Simulation summary

[LAK with a full core hole on r2SCAN geometries] amorphous ternary oxide containing gallium and zinc in a mole ratio of 2 to 1, O atom (neighbours Ga at 1.83 Å (which has 4 O), Zn at 1.89 Å (3 O), Zn at 2.06 Å (4 O); 3.32 Å from the defect) at an O vacancy (charge 0; the missing O was bonded to 2 Ga and 1 Zn; nearest metals Ga at 1.2 Å, Ga at 1.5 Å, Zn at 2.7 Å, Ga at 3.5 Å and Zn at 3.6 Å) (remark: such values missed their lab check; a learned potential made the glass; includes a lasting rearrangement of the glass): shift in the O K-edge absorption threshold with respect to the same atom without the defect = -0.01 eV, O K-edge XAS centroid shift vs. the same atom in the defect-free structure = 0.05 eV
[r2SCAN with a full core hole] amorphous In-Ga-Zn oxide (In:Ga:Zn = 1:1:2), O atom (of those within 4 Å) whose 1s level changes most at an O vacancy (charge 0) (remark: such values missed their lab check; a learned potential made the glass; some sites may ionize in a larger cell; some sites aren't minima in HSE06; some sites include a lasting rearrangement of the glass): shift in the O K-edge absorption threshold from that of the same atom with no defect, average of 32 sites = -0.16 eV, shift in the O K-edge onset energy relative to the same atom in the defect-free structure, lowest value among 32 sites = -0.74 eV, defect-induced shift of the O K-edge XAS onset for the same atom (highest of 32 sites) = 0.80 eV, O K-edge onset shift std. dev. (1σ, 32 sites) = 0.37 eV, O K-edge XAS onset shift vs. the same atom without the defect (mean of the 4 sites with 2 Ga and 1 Zn nearest neighbors) = -0.14 eV, O K-edge XAS onset shift vs. the same atom without the defect (mean of the 3 sites with 1 Ga and 3 Zn nearest neighbors) = -0.10 eV
[r2SCAN with a full core hole] amorphous In-Ga-Zn oxide (In:Ga:Zn = 1:3:6), O atom (neighbours Ga at 1.80 Å (which has 4 O), Zn at 1.91 Å (4 O), Zn at 1.92 Å (5 O); 3.78 Å from the defect) at an O vacancy (charge 0; the missing O was bonded to 2 Ga and 1 Zn; nearest metals Ga at 1.0 Å, Ga at 2.0 Å, Zn at 2.4 Å, Zn at 3.1 Å and Zn at 3.6 Å) (remark: such values missed their lab check; a learned potential made the glass): shift in the O K-edge absorption threshold with respect to the same atom without the defect = -0.09 eV, O K-edge XAS centroid shift vs. the same atom in the defect-free structure = 0.01 eV
[r2SCAN with a full core hole] a-In–Ga–Zn–O with cation ratio In:Ga:Zn = 4:1:1, O atom (neighbours Zn at 1.90 Å (which has 3 O), In at 2.11 Å (5 O), In at 2.14 Å (6 O), In at 2.46 Å (6 O); 2.28 Å from the defect) at an O vacancy (charge +2; the missing O was bonded to 2 In and 1 Zn; nearest metals In at 2.3 Å, Zn at 2.4 Å, In at 2.6 Å, Zn at 2.9 Å and In at 3.1 Å) (remark: such values missed their lab check; a learned potential made the glass): shift in the O K-edge absorption threshold with respect to the same atom without the defect = 0.11 eV, O K-edge XAS centroid shift vs. the same atom in the defect-free structure = -0.27 eV
[LAK with a full core hole on r2SCAN geometries] InGaZnO4 quenched into the amorphous state at 270 K ps⁻¹, O atom (neighbours Zn at 2.09 Å (which has 4 O), In at 2.11 Å (5 O), In at 2.19 Å (6 O), In at 2.22 Å (5 O); 2.65 Å from the defect) at an O vacancy (charge 0; the missing O was bonded to 2 In and 1 Ga; nearest metals Ga at 1.7 Å, In at 2.0 Å, In at 2.5 Å, Zn at 2.9 Å and In at 3.0 Å) (remark: such values missed their lab check; a learned potential made the glass): shift in the O K-edge absorption threshold with respect to the same atom without the defect = -0.53 eV, O K-edge XAS centroid shift vs. the same atom in the defect-free structure = -0.23 eV
[r2SCAN with a full core hole] a-In–Ga–Zn–O with cation ratio In:Ga:Zn = 1:4:1, O atom (of a hydroxyl; neighbours Ga at 1.87 Å (which has 5 O), Ga at 1.98 Å (5 O); H at 0.964 Å; 0.96 Å from the defect) at interstitial H (charge +1; as a hydroxyl; nearest metals Ga at 2.5 Å, Ga at 2.5 Å, Ga at 2.8 Å, Ga at 2.8 Å and In at 3.0 Å) (remark: such values missed their lab check; a learned potential made the glass): shift in the O K-edge absorption threshold with respect to the same atom without the defect = 1.82 eV, O K-edge XAS centroid shift vs. the same atom in the defect-free structure = 0.81 eV
[LAK with a full core hole on r2SCAN geometries] amorphous In-Ga oxide (In:Ga = 1:5), O atom (neighbours Ga at 1.84 Å (which has 4 O), Ga at 1.98 Å (3 O), In at 2.22 Å (6 O); 3.14 Å from the defect) at an O vacancy (charge 0; the missing O was bonded to 1 In and 2 Ga; nearest metals In at 1.8 Å, Ga at 1.8 Å, Ga at 3.0 Å, Ga at 3.1 Å and Ga at 3.5 Å) (remark: such values missed their lab check; a learned potential made the glass): shift in the O K-edge absorption threshold with respect to the same atom without the defect = -0.71 eV, O K-edge XAS centroid shift vs. the same atom in the defect-free structure = 0.04 eV
[LAK with a full core hole on r2SCAN geometries] amorphous ternary oxide containing gallium and zinc in a mole ratio of 1 to 2, O atom (of a hydroxyl; neighbours Ga at 1.92 Å (which has 4 O), Zn at 2.08 Å (4 O), Zn at 2.22 Å (5 O); H at 0.970 Å; 0.97 Å from the defect) at interstitial H (charge +1; as a hydroxyl; nearest metals Ga at 2.4 Å, Zn at 2.5 Å, Zn at 2.6 Å, Ga at 2.8 Å and Zn at 3.1 Å) (remark: such values missed their lab check; a learned potential made the glass): shift in the O K-edge absorption threshold with respect to the same atom without the defect = 1.66 eV, O K-edge XAS centroid shift vs. the same atom in the defect-free structure = 0.52 eV